Q: What does DFT-r2SCAN give for hydrogen at an interstitial site (H_{i}) in θ-alumina (space group #12) (charge -1, Cs symmetry, local vibrational mode: the highest of 3, an asymmetric Al-H-Al stretch)?
A: The harm. freq. is 2064 cm⁻¹ and the harmonic LVM frequency ω after D-for-H substitution at the defect is 1477 cm⁻¹.

Task: estimate the rev-vdW-DF2 result for the reaction Co(tmeda)Cl2* → Co(tmeda)Cl* + Cl* on Si-terminated CoSi2(111) precovered with 5.4 CH3 per nm² (1.49 nm² cell, tmeda: tetramethylethylenediamine) (remark: this method missed its lab check on clean surfaces' barriers; the surface itself rearranges; the barrier may be too low, as DFT didn't follow the whole path).
Answer: forward activation barrier from the adsorbed reactant 0.02 eV

Q: What does HSE06 at r2SCAN's lattice give for a vacancy of N next to interstitial H in wurtzite AlN (space group P63mc) (charge -1, C1 but nearly Cs symmetry, local vibrational mode: the 2nd highest of 3)?
A: The harm. freq. is 1289 cm⁻¹.

Q: What does DFT-r2SCAN give for an additional B atom in a-Ti37Al27C36 (in one cell, at the most stable site, with nearby atoms C 1.55, C 1.63, Ti 2.19, Al 2.32, Al 2.33, Ti 2.33, Ti 2.48 Å away) (remark: a learned potential made the glass)?
A: The wavenumber of the lowest of three localised boron modes in a rigid host is 374 cm⁻¹, the B local vibrational mode (LVM) frequency (middle of three, fixed host) is 581 cm⁻¹ and the highest of the three B vibrational frequencies with host atoms fixed is 851 cm⁻¹.

Task: estimate the ωB97M-V//ωB97X-D3(BJ) result for the gas-phase dissociation AsCl2(hmds)⁺ → AsCl(hmds) + Cl⁺ (hmds: bis(trimethylsilyl)amido) (remark: not checked against measurements).
Answer: D(0 K) 7.62 eV

Task: estimate the rev-vdW-DF2 on r2SCAN+rVV10 geometries result for one H2O molecule on a suspended h-BN monolayer with an H-passivated 13-atom hole (three rings sharing one B), one H on each of its 9 rim atoms (remark: r2SCAN+rVV10 missed its lab check on the few such cases measured).
Answer: physical adsorption energy (negative = energetically favorable) -0.280 eV

Task: estimate the DFT-HSE06 result for an oxygen–hafnium defect pair (ON–HfSi) in β-silicon nitride (energetically preferred configuration in each charge state) (remark: not checked against measurements).
Answer: lowest principal elastic dipole moment at charge +1 and E_F = E_v (positive sign: defect expands the lattice) 9.5 eV, elastic dipole P_mid (intermediate eigenvalue, positive for outward expansion of the crystal), charge +1, E_F = VBM 18.6 eV and maximum eigenvalue of the elastic dipole tensor P_ij for q = +1 and E_F = E_VBM (positive = expansive) 21.6 eV

Q: What does transition-state theory on ωB97M-V//r2SCAN+rVV10 give for the etch step (*Si)GeF3 → *SiF + GeF2(g) (GeF2 leaving; once the site has reacted with 2 F2; Ge in place of the reacting Si atom) on Si(100)-(2×1), with one F on each dimer atom (1.18 nm² cell) (remark: r2SCAN+rVV10 missed its lab check on barriers)?
A: The log10 of the rate constant of the barrier-crossing step at 25 °C, with k in s⁻¹ is -7.0, the log10 of the rate constant of the barrier-crossing step at 250 °C, with k in s⁻¹ is 1.6 and the log10 of the rate constant of the barrier-crossing step at 600 °C, with k in s⁻¹ is 6.2.

Q: What does DD-r2SCAN give for a technetium-for-titanium substitution (TcTi) in antiferrodistortive strontium titanate (overall spin moment 0 μB when the defect charge is +3, 1 μB when it is +2) (remark: depends on the cell's size; may include a distortion of the host itself)?
A: The triple donor level (3+/2+) above E_v is 1.30 eV and the triple donor level (3+/2+) below E_c is 2.45 eV.

Task: estimate the DD-PBE0 on HSE06 geometries result for a fluorine–chlorine defect pair (FO–ClO) in monoclinic zirconia (space group #14) (charge -1, spin 1/2, on the O site with 3 Zr at a mean 2.09 Å and the O site with 3 Zr at a mean 2.09 Å, about C1 symmetry, nucleus: O with 4 Zr at 2.10 to 2.29 Å, 2.1 Å from the atom with the most spin) (remark: this charge is never the stable one).
Answer: isotropic ¹⁷O hyperfine constant A_iso 0.53 MHz, anisotropic part b of the ¹⁷O hyperfine interaction (A∥ = a_iso + 2b) -6.63 MHz, ¹⁷O quadrupole coupling constant 0.43 MHz and spin-up minus spin-down electron count in the atom's Voronoi cell 0.073 electrons

Q: What does r2SCAN on r2SCAN+rVV10 geometries give for intact adsorbed SiH2 on Mo(110) (clean surface) (surface coverage 0.89 nm⁻²) (remark: at best metastable, as a reacted form is lower)?
A: The work function after adsorption is 4.60 eV.

Task: estimate the PBEsol ΔSCF on r2SCAN+rVV10 geometries result for a Zn atom (in C2H5Zn; bonded to C, and to 2 O of the surface) of reacted ZnEt2 (split into C2H5Zn (on O) and C2H5 (on Zn)) on hydroxylated wurtzite ZnO(0001), with 5.6 bridging OH per nm² (coverage 0.92 per nm²) (remark: its lab check passed, but had no case like this; the slab has an unscreened polarization field; the slab's own field lowers the top's lines by roughly 0.2 eV against the substrate's; other products may be lower).
Answer: Zn 2p3/2 relative binding energy (substrate line set to zero) 0.72 eV

Q: What does r2SCAN+rVV10 give for the reaction O(surface) + 2 HF(g) → 2 F(surface) + H2O(g) on initially clean monoclinic WO3(001) with 2.8 × 10¹⁴ O atoms per cm² replaced, each by 2 F atoms (periodic surface cell, 1.08 nm² in area) (remark: not checked against measurements)?
A: The mean reaction energy between zero coverage and this coverage is -0.96 eV and the mean ΔE_rxn from 1.8 nm⁻² up to this coverage is -0.97 eV.

Q: What does LAK on r2SCAN geometries give for an O atom (bonded to 1 In and 3 Zn; 3.43 Å from the defect) at an O vacancy holding one H (charge +1; as H on metal; the missing O was bonded to 3 In and 1 Zn; nearest metals In at 2.1 Å, Zn at 2.4 Å, In at 2.6 Å, In at 2.7 Å and In at 3.0 Å) in a-InZnO (In:Zn = 2:1) (remark: such values missed their lab check; a learned potential made the glass; includes a lasting rearrangement of the glass)?
A: The ¹⁷O C_Q is 1.80 MHz.

Task: estimate the optB88-vdW//PBE0-D3(BJ) result for the gas-phase reaction CH2CHNCCH2 → CH2CNH + C2H2 (remark: the same calculation in ωB97M-V missed its lab check on main-group barriers).
Answer: activation enthalpy at 298 K (one step) 317.9 kJ mol⁻¹

Q: What does RPBE on r2SCAN geometries give for one impact of a neutral 25 eV Kr atom on bare α-quartz SiO2(0001), closed by siloxane bridges (incident along the normal, aimed at a point 0.1 Å from the highest Si atom, on a line that passes 1.57 Å from O at the top and 1.51 Å from O 0.1 Å below the top, slab at 0 K, at the moment of the greatest force on the projectile) (remark: not checked against measurements; one trajectory, not a mean)?
A: The E_pot relative to the resting slab plus the isolated projectile is 13.99 eV.

Task: estimate the DFT-HSE06 result for a beryllium-for-indium substitution (BeIn) in bixbyite indium oxide (charge 0, spin 1/2, on the In site with 6 O at a mean 2.19 Å, about C1 symmetry, nucleus: O with 3 In at 2.18 to 2.25 Å, with the most spin) (remark: a lower, rearranged state exists).
Answer: isotropic ¹⁷O hyperfine constant A_iso -50.3 MHz, anisotropic part b of the ¹⁷O hyperfine interaction (A∥ = a_iso + 2b) -127 MHz, ¹⁷O quadrupole coupling constant -13.1 MHz, quadrupolar asymmetry parameter η_Q 0.07, spin-up minus spin-down electron count in the atom's Voronoi cell 0.863 electrons and s-orbital spin population in the atom's PAW sphere 0.013 electrons

Q: What does DFT-r2SCAN give for an O atom (bonded to 3 In and 1 Zn; 3.83 Å from the defect) at interstitial H (charge +1; as a hydroxyl; nearest metals In at 2.6 Å, In at 2.8 Å, In at 2.9 Å, In at 2.9 Å and In at 3.1 Å) in a-InZnO (In:Zn = 5:1) (remark: such values missed their lab check; a learned potential made the glass)?
A: The ¹⁷O C_Q is -1.95 MHz and the η_Q is 0.69.

Task: estimate the RPBE//rev-vdW-DF2 result for the reaction Al(C2H5)3* → Al(C2H5)2* + C2H5* on Al-terminated Al3Ti(110) precovered with 17.1 Al per nm² (1.4 nm² cell) (remark: the surface itself rearranges).
Answer: apparent activation barrier, referenced to the gas-phase reactant 0.33 eV

Task: estimate the harmonic transition-state theory on RPBE//rev-vdW-DF2 result for the reaction HCl* → Cl* + H* on Si-terminated IrSi(011) (axes b < a < c) precovered with 5.1 OH per nm² (slab area 1.57 × 10⁻¹⁴ cm² per cell).
Answer: log10(k_f/s⁻¹) at 200 °C 9.5, log10(k_f/s⁻¹) at 300 °C 10.0, log10(k_f/s⁻¹) at 400 °C 10.4 and log10 of the reverse rate constant in s⁻¹ at 300 °C, per site at unit coverages 7.8

Q: What does RPBE give for hexagonal silicon carbide (SiC) (space group #186) (polytype 6H, shear plane (10-10), shear direction [-12-10], other σ_ij = 0)?
A: The shear component of the Cauchy stress at an imposed shear strain of 1.4% is 2.62 GPa, the shear component of the Cauchy stress at an imposed shear strain of 3.5% is 6.50 GPa, the shear component of the Cauchy stress at an imposed shear strain of 7% is 12.7 GPa, the shear component of the Cauchy stress at an imposed shear strain of 10.5% is 18.5 GPa, the shear component of the Cauchy stress at an imposed shear strain of 14% is 23.6 GPa and the shear component of the Cauchy stress at an imposed shear strain of 17.5% is 27.8 GPa.

Task: estimate the DFT-r2SCAN result for a Zn atom (bonded to 4 O; 3.86 Å from the defect) at interstitial H (charge -1; as H on metal; nearest metals Zn at 1.6 Å, Zn at 1.8 Å, Ga at 2.5 Å, Zn at 3.1 Å and Zn at 3.3 Å) in a-InGaZnO (In:Ga:Zn = 1:3:6) (remark: such values missed their lab check; a learned potential made the glass; usually not the lowest form at this charge).
Answer: zinc-67 quadrupolar coupling C_Q -17.4 MHz and η_Q 0.68

Q: What does DFT-r2SCAN give for bulk diffusion of Cu in fcc Ir (remark: this method missed its lab check)?
A: The activation energy for diffusion (including any defect formation energy) is 4.02 eV.

Task: estimate the DFT-r2SCAN result for a lithium–silicon defect pair (Li_{i}–Si_{Hf}) in monoclinic hafnium oxide (space group #14) (in the q = +1 charge state) (remark: such values missed their lab check).
Answer: O 1s binding energy shift from the defect-free crystal in the initial-state approximation, for one atom 2.7 Å from the defect centre (highest value of 3 site types at this distance) 0.71 eV, ΔE_B(O 1s) w.r.t. perfect bulk (initial-state approx., 1 atom, 2.9 Å from defect center) 0.37 eV, ΔE_B(O 1s) w.r.t. perfect bulk (initial-state approx., 1 atom, 3.0 Å from defect center) 0.28 eV and ΔE_B(O 1s) w.r.t. perfect bulk (initial-state approx., 1 atom, 3.9 Å from defect center) 0.07 eV

Task: estimate the HSE06 on r2SCAN geometries result for an O atom (bonded to 2 In and 3 Zn; to 1 In and 3 Zn without the defect; 3.27 Å from the defect) at an O vacancy (charge +2; the missing O was bonded to 1 In and 2 Zn; nearest metals Zn at 2.2 Å, In at 2.2 Å, Zn at 2.2 Å, Zn at 2.5 Å and Zn at 2.8 Å) in a-InZnO (In:Zn = 1:3) (remark: such values missed their lab check; a learned potential made the glass; the sign means little, as η is near 1).
Answer: ¹⁷O C_Q -2.20 MHz

Task: estimate the DFT-r2SCAN result for cubic ScAl (space group #221) (remark: not checked against measurements).
Answer: area-normalized bulk ballistic conductance G_bal/A along [001] at 300 K 0.379 ×10¹⁵ S/m²

Task: estimate the PBE0-D3(BJ)//ωB97X-D3(BJ) result for the protolytic elimination of H2 from SiH2Cl2 + CH3C(O)OH to form SiHCl2OC(CH3)(O) in the gas phase.
Answer: enthalpy change from reactants to products at 298 K -75.2 kJ mol⁻¹

Task: estimate the r2SCAN+rVV10 result for the short-circuited Cr/BaTiO3/Cr heterostructure (tetragonal P4mm film, all layers (001)-oriented) (17 cation planes thick, ending in BaO, bcc Cr strained to fit the film, started as one domain, polarity named as it started, at the interface that the polarization points away from) (remark: not checked against measurements; the film split into two opposed domains, so its polarization and field are only means).
Answer: areal density of contacts between oxygen in the film and chromium in the electrode 6.4 per nm², shortest contact distance between film O and electrode Cr atoms 1.76 Å, average length of interfacial contacts between O atoms of the film and Cr atoms of the electrode 1.76 Å, areal density of contacts between barium in the film and chromium in the electrode 31.8 per nm², shortest contact distance between film Ba and electrode Cr atoms 2.73 Å and average length of interfacial contacts between Ba atoms of the film and Cr atoms of the electrode 3.46 Å

Q: What does r2SCAN with HSE06 band edges give for an antimony-for-aluminum substitution (SbAl) in cubic ordered Ga0.75Al0.25P (space group #215) (ordered alloy, chemical potentials referenced to the elemental phases) (remark: not checked against measurements)?
A: The formation energy with the Fermi level at midgap is 3.47 eV and the equilibrium charge state for a mid-gap Fermi level is 1 e.

Q: What does r2SCAN+rVV10 on rev-vdW-DF2 geometries give for an ordered monolayer of the amine C4H11N (R-NH2 → RNH2*, R = butyl) on unmodified ruthenium (10-10) (remark: not checked against measurements; a small difference, which magnifies errors)?
A: The energy change per molecule added on taking the packing density from 3.49 to 4.36 per nm² (negative if energy is released) is -1.2 eV.

Q: What does optB88-vdW on rev-vdW-DF2 geometries give for an ordered monolayer of the sulfonic acid C8H18O3S (R-SO3H → RSO3* + H*, R = octyl, H* on a surface anion) on clean RuO2(110) surface (5.1 × 10¹⁴ molecules/cm², 2 per cell) (remark: not checked against measurements; r2SCAN+rVV10's magnetism here may be an artefact; noisy by about 0.05 eV)?
A: The substrate work function before coating is 5.75 eV.

Q: What does optB86b-vdW on r2SCAN geometries give for vacancy-mediated migration of indium in hexagonal Ti2AlN (space group #194) (substituting for Al, as a complex with a vacant Al site) (remark: the same calculation in r2SCAN missed its lab check)?
A: The activation energy of diffusion at a fixed vacancy concentration is 0.57 eV.